At the PBEsol level, WTiPt2 (space group Cmmm, No. 65) shows a calculated E_gap of 0.00 eV.